Simulation summary

compound; case; functional; remark; shortest S-Ir distance from the solute [Å]; shortest S-N distance from the solute [Å]; Bader charge of the S solute [e]; Voronoi volume of the S solute [Å³]
S at the coincidence-site interface formed by Ir(111) and wurtzite-type AlN(000-1) with N termination; lowest-energy site, one solute atom per 0.77 nm², 4:3 surface unit cell match, twist angle 30°, AlN strain 1% and 1%; r2SCAN meta-GGA; an idealized interface, with no sites tried inside the AlN; 2.26; 2.90; -0.24; 14.6